Calculated properties

the reaction COH* → OH* + C* on Si-terminated MnP-type RhSi(011) (axes b < a < c) by harmonic transition-state theory on optB88-vdW//rev-vdW-DF2 (remark: the same calculation in rev-vdW-DF2 missed its lab check on barriers) -> 200 °C forward rate constant, log10(k/s⁻¹) 3.1, 300 °C forward rate constant, log10(k/s⁻¹) 4.7, 400 °C forward rate constant, log10(k/s⁻¹) 5.9, log10 of the reverse rate constant in s⁻¹ at 300 °C, per site at unit coverages -4.4
Zr single atom on pristine 2D hexagonal bilayer SiO2, free-standing by RPBE on r2SCAN+rVV10 geometries (remark: not checked against measurements; assumes that the spin changes freely) -> energy barrier for passing through the monolayer from its lowest-energy site 2.85 eV